DFT results

formula, space group, system, functional, result
Nb₄TaSr₂CO₈, Fmm2, middle impurity pair, MACE-MPA-0 (machine-learned potential), interaction energy of the pair (negative for attraction) 0.196 eV
Zn₂CdSe₂Te, P3m1, -, PET-OMAD-S+D3(BJ) (machine-learned potential), bulk modulus 58 GPa
Y₆As₂SbBi₃, P1̄, "neutral yttrium vacancy defect (next to 2 As, 3 Bi and 1 Sb), 36-atom supercell, elemental reference states", MACE-MPA-0 (machine-learned potential), formation energy 3.86 eV
LiCa2NTe, C2/m, -, hybrid DFT (HSE06), lattice constant c 4.266 Å; density 3.734 g/cm³; mean distance to the nearest neighbour 2.478 Å; mean distance from Li to its 2 nearest neighbours 2.133 Å